Computed values

ZrTiO4 (P-4m2, tetragonal), using the GeTiO4 cell parameters
functional: DFT-PBEsol
average distance from each atom to its closest neighbor: 1.928 Å
⟨d⟩ from the Zr site to its 4 NNs: 1.968 Å

Ga2O3 (R-3c, rhombohedral), using the Fe2O3 cell parameters
functional: DFT-PBEsol
average distance from each atom to its closest neighbor: 1.834 Å
⟨d⟩ from the Ga site to its 6 NNs: 1.906 Å

BaSrIrO4 (I4mm), -4.5% uniaxial strain along [100], other dimensions held
functional: DFT-PBE
average distance from each atom to its closest neighbor: 2.160 Å
minimum distance from Ba to its nearest neighbors: 2.554 Å
maximum distance from Ba to its first-shell neighbors: 2.942 Å

Zr4Se5S3 (Cm, monoclinic), using the Mo4Se5S3 cell parameters
functional: r2SCAN+D3(BJ)
average distance from each atom to its closest neighbor: 2.489 Å
⟨d⟩ from the Zr site to its 6 NNs: 2.573 Å

InAl2Sb3 (P3m1, trigonal), +1.5% uniaxial deformation along [1-100], cell otherwise fixed
functional: DFT-PBE
average distance from each atom to its closest neighbor: 2.729 Å
minimum distance from Al to its nearest neighbors: 2.694 Å
maximum distance from Al to its first-shell neighbors: 2.761 Å

HfSn2Te3S2Se, atomically thin sheet, -0.5% equibiaxial in-plane strain
functional: DFT-PBE
average distance from each atom to its closest neighbor: 2.680 Å
thickness between the outermost atoms: 3.591 Å
minimum distance from Sn to its nearest neighbors: 2.598 Å
maximum distance from Sn to its first-shell neighbors: 3.064 Å

Zn3Al5 (P2/m, monoclinic), using the Cd3Al5 cell parameters
functional: DFT-r2SCAN
average distance from each atom to its closest neighbor: 2.878 Å
⟨d⟩ from the Zn site to its 12 NNs: 2.989 Å

WMoN2 (P3m1, trigonal), (10-10) in-plane biaxial strain of -1.5%, no out-of-plane cell relaxation
functional: DFT-PBEsol
average distance from each atom to its closest neighbor: 2.124 Å
minimum distance from W to its nearest neighbors: 2.104 Å
maximum distance from W to its first-shell neighbors: 2.202 Å